{"compound": "MgCd3Cu2O6", "space_group": "#156", "system": "under biaxial strain of +0.8% in the (0001) plane", "method": "GGA-PBEsol", "density of states within about 0.4 eV of the Fermi level [states/eV per atom]": 0.301, "energy relative to the unstrained cell [meV/atom]": 0.514, "mean in-plane stress, positive in tension [GPa]": 1.014}